First-principles data

Compound  Case  Method  Shortest bond from adsorbate Ga to surface O [Å]  Shortest hydrogen bond (O-H···Br, from the surface's H to the acceptor) [Å]  Largest change in Br-Ga bond length on adsorption [Å]
GaBr3 adsorbed on the α-cristobalite SiO2 (101) surface (4.9 single silanols nm⁻²)  non-dissociative adsorption, θ = 0.61 nm⁻²  r2SCAN+rVV10  2.01  2.44  0.060